Calculated properties

crystal, system, theory, remark, net per-cycle Al growth at 200 °C [atoms/nm²], net per-cycle Ni growth at 200 °C [atoms/nm²]
"thermal ALD of Ni2Al3 on Al-terminated Ni2Al3(10-11) from Ni(EtCp)2, then AlI3, then H2", "doses: 10 Pa for 2 s then 100 Pa for 10 s then 100 Pa for 10 s, with 5 s purges", a mean-field microkinetic model on RPBE//rev-vdW-DF2 (worse than guessing on published processes), "this model missed its lab check; the model has no sink for the precursor's carbon, so any that stays limits growth; no growth of Ni2Al3; that may be false, as this functional puts deposition too far uphill; the amount may depend on the film's assumed reach", -0.028, -0.0084